formula, space group, case, method, remark, result
anatase TiO2 with 1 Be for Ti and 2 interstitial H in 16 formula units, -, "lowest arrangement found, stress-free, space group P1, the ideal anatase cell's axes a ≤ b, single domain at 0 K and fixed strain", DFT-PBEsol, the same calculation in r2SCAN+rVV10 missed its lab check, average static dielectric constant 48.0; εs along a 53.6; εb(0) 63.2; static dielectric constant along c 27.2
reaction Ru(C2H5)Cp(CO)2* → Ru(cyclo[CCHCHCHCH])(C2H5)(CO)2* + H* on Ru(10-11), -, -, rev-vdW-DF2, -, C-H bond length in the transition state (breaking bond) 1.50 Å; magnitude of the imaginary frequency at the transition state in the rigid-slab approximation 929 cm^-1; q_Bader(ads) at the TS -1.20 e; zero-point vibrational energy correction to the forward reaction barrier -0.18 eV
clean Mo(110), -, "C atom (in C2H5; bonded to 3 H and C, and to Mo of the surface; one of 2 alike) of the adsorbed product of the step ZnEt* → Zn* + Et* (earlier: ZnEt2 dissociates at its bond to Et), adsorption density 0.89 nm⁻²", r2SCAN ΔSCF on r2SCAN+rVV10 geometries, not checked against measurements; the product may have lower forms, "ΔBE (C 1s, adsorbate-free surface WF added) vs. C bonded to 3 H and C in DEZn gas -0.60 eV; initial-state part of the C 1s shift (relative to C bonded to 3 H and C in gaseous ZnEt2, after adding the adsorbate-free surface's work function) 2.28 eV; final-state (screening) part of the C 1s shift (relative to C bonded to 3 H and C in gaseous ZnEt2, after adding the adsorbate-free surface's work function) -2.88 eV"
"e + PtBr2(CO) → Br + PtBr(CO)+ + 2e (dissociative ionization, gas phase)", -, -, B2GP-PLYP-D3(BJ)//ωB97X-D3(BJ), not checked against measurements, thermochemical onset at 0 K 11.78 eV
"otherwise clean Si(001)-2×1, strained by −1.5% in its plane", -, "reaction PH2* → PH* + H* (decomposition of an adsorbed fragment; the group's H moves to a surface Si atom that is two bonds from its site, and its P atom bonds to a surface Si atom that is two bonds from its site) at the two atoms of one dimer (Si-PH2 and Si-H), 2.29 nm² cell", rev-vdW-DF2//r2SCAN+rVV10, r2SCAN+rVV10 missed its lab check on barriers; a bare dimer is flat rather than buckled in some state, "forward reaction barrier, Ea,fwd 0.98 eV; reverse activation barrier Ea(rev) 1.09 eV"
amorphous HfO2 on single-layer MoS2, -, O atom (bonded to 4 Hf at 2.09 to 2.43 Å; 2.6 Å from the defect's centre; 3.0 Å into the amorphous HfO2 from the interface) at an O dangling bond (backed by two Hf) (charge -1; 1.2 Å into the amorphous HfO2 from the interface) in a stack, HSE06 on HSE06+D3(BJ) geometries, one small model of the interface, IAO-derived net atomic charge q(O) in the ground state -0.80 e
amorphous Si3N4 with 4.3×10¹⁴ cm⁻² NH2 and 4.3×10¹⁴ cm⁻² NH, -, "reaction [C4H11O3Si]* + Mo(CO)6 → [C4H11O3Si]Mo(CO)5* + CO at a full inhibitor layer of butyltrihydroxysilane (bound by Si(nBu)(OH)3 + NH2* → SiC4H11O3* + NH3; 3.4 per nm²), less one molecule per cell,, cell footprint 1.16 nm²", r2SCAN+rVV10, not checked against measurements; an unconfirmed saddle; its edge-sharing tetrahedra may be unusually reactive; one patch of a glass that a learned potential made; the reference layer relaxed to a lower form; the slab has a lower form, transition-state energy relative to the separated reactants 0.57 eV; energy barrier with respect to the adsorbed state 1.39 eV
P63mc 4H-SiC with 2.78% Te occupancy of the Si sublattice (1.3×10²¹ cm⁻³), -, "charge-neutral periodic doping, quasicubic site bonded to 4 carbon atoms, cell fixed to the undoped r2SCAN lattice, dopant site symmetry m, no spin-orbit interaction", DFT-r2SCAN, "not checked against measurements; another form is close in energy, and other methods may prefer it", "computed average in-gap impurity band energy relative to the VBM 1.91 eV; computed bottom of the impurity band in the band gap, measured from the valence band maximum 1.71 eV; computed energy above the VBM of the top of the impurity band in the bandgap 2.13 eV; occupancy of the in-gap impurity band 100 %; proportion of the impurity-induced gap states residing on tellurium 32 %; total projected weight of the in-gap impurity states on Te's neighbors 33 %"
gas-phase dissociation triazole⁺ → C2H2N3 (SMILES C1=NC=N[N]1) + H⁺, -, "parent molecule: 1,2,4-triazole", ωB97M-V//ωB97X-D3(BJ), not checked against measurements, D(0 K) 8.25 eV
aqueous cleavage of the B-N bond of B(OH)2-NHB(NH2)2 (a cluster model of boron nitride) by H3PO4, -, "3 additional explicit water molecules, 1 M etchant, associative mechanism", ωB97M-V/SMD//B3LYP-D4, this method missed its lab check, electronic energy of the product complex relative to the isolated reactants -94.8 kJ/mol
self-supporting (001)-cut sheet of tetragonal anatase (I41/amd) TiO2 made up of 5 layers of cations, -, zero adsorbate coverage, r2SCAN+rVV10, not checked against measurements, mean cation–O bond length for 2-coordinate O at the surface 1.97 Å; average Bader charge of surface O_2c -1.09 e; mean cation–O bond length for 3-coordinate O at the surface 1.94 Å; average Bader charge of surface O_3c -1.19 e
third intermediate in the aqueous cleavage of the Si-O bond of Si(OH)F2-OSiH3 (a cluster model of SiO2) by water (helped by HF), -, "3 further explicit waters, etchant at 1 mol/L, associative path; at this point: adduct", ωB97M-V/SMD//B3LYP-D4, -, Wiberg bond index (WBI) for the Si-O bond to the departing group 0.38; intrinsic atomic orbital partial charge on the central silicon atom 1.98 e; partial charge on the leaving oxygen from intrinsic atomic orbital analysis -0.86 e
amorphous Ga2O3, -, "O atom (bonded to 3 Ga at 1.86 to 1.95 Å), quenched sample no. 3, free of defects", LAK on r2SCAN geometries, such values missed their lab check; a learned potential made the glass, ¹⁷O quadrupolar coupling constant C_Q 4.74 MHz
gas-phase reaction Si(tBu)4 → SiH(tBu)3 + Me2C=CH2, -, -, PBE0-D3(BJ), not checked against measurements, "ΔH_rxn at 298 K 57.1 kJ/mol; ΔrS(298 K, 1 bar) 227 J/(mol K)"
an O vacancy with Mg in place of Hf beside it near the interface of amorphous HfO2 on amorphous In2O3, -, 0.0 Å into the amorphous HfO2 from interface 1, DFT-HSE06, one site in one model, total spin magnetisation in charge state +2 0.00 Bohr magnetons
3C-SiC, F-43m, "Ge on C's site, neutral", HSE06 (partly with r2SCAN force constants) + T-matrix and Boltzmann transport, the same calculation in r2SCAN missed its lab check; may not be converged in the phonon mesh, critical defect density nc for a 10% loss of lattice thermal conductivity (LTC) at 300 K 2.2e+18 per cm³; critical defect density nc for a 50% loss of lattice thermal conductivity (LTC) at 300 K 5.6e+19 per cm³
adsorbed O atom on RhAl(110) with mixed Al–Rh termination, -, "least strongly bound atom of the O adlayer (10.6 nm⁻², 8 per cell), lowest-energy site, other adatoms remaining on the surface", rev-vdW-DF2, "the layer reconstructs the surface, and other reconstructions may be lower", lowest of three vibrational eigenfrequencies with only the O atom free to move 243 cm^-1; median of the three oxygen vibration frequencies in the rigid-lattice approximation 277 cm^-1; highest of the three vibrational frequencies of O (host atoms fixed) 731 cm^-1
initial complex formed between NbBr5 and CH3OH in the gas phase before protolytic cleavage to Nb(CH3O)Br4 and HBr, -, spin-zero state, ωB97M-V//ωB97X-D3(BJ), not checked against measurements, 298 K enthalpy referenced to the isolated reactants -77.8 kJ/mol
"NH2/OH/NH-terminated a-Si2N2O (1.7, 3.4 and 3.4 groups/nm², respectively)", -, "etch step (*NH)2(*O)Si(OH) + HCl(g) → (*NH)(*O)SiCl(OH) + *NH2 (HCl breaking the Si-N back bond), 1.18 nm² slab cell, reaction at the Si with starting bonds of 1.62 and 1.66 Å to O and 1.70 and 1.73 Å to N, of which the 1.73 Å one is cleaved", r2SCAN+rVV10, "this method missed its lab check on barriers; a higher saddle may lie on the way; a proton is already shared or passed in the adsorbed state; its edge-sharing tetrahedra may be unusually reactive; one patch of a glass that a learned potential made; one site of one small amorphous model; the saddle covers only a later part of the step; the surface is metastable, as it has a lower form", reaction barrier measured from the adsorbed initial state 0.89 eV
parallel heterobilayer of PtS2 on HfS2 with AbC BcA stacking, -, "stacking order: bottom → top, anions: uppercase, in-plane lattices: strained to match", HSE06-D3(BJ) on r2SCAN+rVV10 geometries, not checked against measurements, ΔV (top vacuum − bottom vacuum) -27.8 mV
hexagonal lanthana, -, "missing O atom, O sublattice position coordinated by 6 La atoms, mean separation 2.73 Å, total spin magnetization 0 μB (charge state +2), 1 μB (charge state +1), metastable state of the +2 defect", HISS, such values missed their lab check, emission bandwidth at 0 K for electron capture by a center of charge +2 0.45 eV
the gas-phase dissociative electron attachment e⁻ + SiMe2F(NHSiMe3) → SiMeF(NHSiMe3) + CH3⁻, -, -, B2GP-PLYP-D3(BJ)//ωB97X-D3(BJ), not checked against measurements, thermochemical onset at 0 K 4.03 eV
bixbyite In2O3(111) after fluorination to 3.4 bridging F atoms per nm², -, "etch step *InF + HCl(g) → *InF-Cl + H (on 1 O) (HCl splitting its H-Cl bond), at a site with one In that starts bonded to O at 2.15, O at 2.16, O at 2.20, O at 2.25, O at 2.27 and F at 2.28 Å, 1.78 nm² cell", HSE06-D3(BJ)//r2SCAN+rVV10, not checked against measurements; other bonds change too; the product isn't quite the equation's, energy of the product state with respect to the non-interacting reactants -1.50 eV
"bare, unpassivated NiSi(010) (space group No. 62, Pnma setting, b shortest)", -, "O atom (bonded to 2 O) of intact adsorbed O3, adsorption density 0.89 nm⁻²", r2SCAN ΔSCF on r2SCAN+rVV10 geometries, "its lab check passed, but had no case like this; the thin slab distorts; the surface is metastable, as it has a lower form; at best metastable, as a reacted form is lower", O 1s XPS peak position on a Fermi-referenced binding-energy scale calibrated with one measured line 532.72 eV
gaseous SeO, -, name: selenium monoxide, r2SCAN-D4//ωB97X-D3(BJ), not checked against measurements, vertical ionisation energy (VIE) 10.22 eV; adiabatic ionisation potential (AIP) 10.18 eV; vertical EA 1.16 eV; VDE (anion) 1.41 eV
5-layer stack of WSe2 in AbA BcB CaC AcA CaC stacking, -, "atomic planes listed from the bottom, A/B/C for anions and a/b/c for cations", DFT (LDA), not checked against measurements, average electrostatic potential at the atoms of layer 2 relative to those of layer 1 (layers numbered from the bottom) -52.1 mV; average electrostatic potential at the atoms of layer 3 relative to those of layer 2 (layers numbered from the bottom) -64.3 mV; average electrostatic potential at the atoms of layer 4 relative to those of layer 3 (layers numbered from the bottom) -1.2 mV; average electrostatic potential at the atoms of layer 5 relative to those of layer 4 (layers numbered from the bottom) -13.1 mV
Cl-terminated monoclinic HfO2(-111) (2.3 terminal and 6.9 bridging Cl nm⁻²), -, "reaction Cl* + MoOCl4 → MoOCl5* (bound by one of its O in the place of that Cl), 1.31 nm² slab cell, gas phase at 10 Pa", transition-state theory on r2SCAN+rVV10, "this method missed its lab check on sticking probabilities; includes the strain of a crowded layer; the product can fall back, so it assumes a further step that takes 1 s", "log10 of the site-normalised net rate (s⁻¹) at 150 °C, parallel reactions not considered -14.1; log10 of the site-normalised net rate (s⁻¹) at 250 °C, parallel reactions not considered -14.1; log10 of the site-normalised net rate (s⁻¹) at 350 °C, parallel reactions not considered -14.0; log10 of the site-normalised net rate (s⁻¹) at 450 °C, parallel reactions not considered -13.9"
anatase-phase TiO2 in which 2 In and 2 Sb replace Ti atoms in a cell of 8 formula units, -, "most stable configuration found, fully relaxed cell, P2221 symmetry, ideal anatase axes with a ≤ b", PBEsol on r2SCAN+rVV10 geometries, this method missed its lab check, optical relative permittivity parallel to a 5.11; b-axis optical permittivity 5.11; c-axis electronic dielectric constant 5.08
OH-terminated amorphous SiO2 (4.1 OH nm⁻²), -, "MoCl5 adsorbed on a full inhibitor layer of 1,3-dimethylimidazol-2-ylidene (bound by IMe + H* → C5H9N2*; 0.7 per nm²), cell footprint 1.45 nm²", rev-vdW-DF2//r2SCAN+rVV10, not checked against measurements; includes a rearrangement of the surface; one patch of a glass that a learned potential made; the slab has a lower form, "molecular E_ads, negative for exothermic adsorption -1.89 eV"
Zr2Si (dizirconium silicide), I4/mcm, "vacancies created by randomly removing Si atoms, 6.2 defects per 100 lattice sites, i.e. 19% of the Si sublattice", DFT-PBEsol, -, DOS at EF 0.61 states/(eV atom)
"molecular O2 trapped interstitially in an amorphous In/Ga/Zn oxide, In:Ga:Zn = 1:3:6", -, -, DFT-HSE06, "a learned potential made the glass; not checked against measurements, and a related check on crystals missed", standard deviation of the (0/-2) charge transition level across sites adjacent to voids 0.30 eV; standard deviation of the (0/-1) charge transition level across sites adjacent to voids 0.32 eV; standard deviation of the (-1/-2) charge transition level across sites adjacent to voids 0.39 eV
CHCHCH* → CHCHC* + H* on the Al-terminated RuAl(100) surface, -, -, r2SCAN+rVV10//rev-vdW-DF2, not checked against measurements, "reaction energy E_rxn, non-interacting separate adsorbates 0.97 eV"